Formula & Symmetry & Case & Method & Frequency of the lowest Γ-point optical mode (negative values denote imaginary frequencies) [cm^-1] \\
\hline
Sc$_2$FeRuIn$_2$ & Amm2 & +1.2% uniaxial strain along [100] & DFT (r2SCAN) & 111.8 \\
ScZrN & P-6m2 & +1.5% biaxial strain in the (11-20) plane & hybrid DFT (HSE06) & 45.75 \\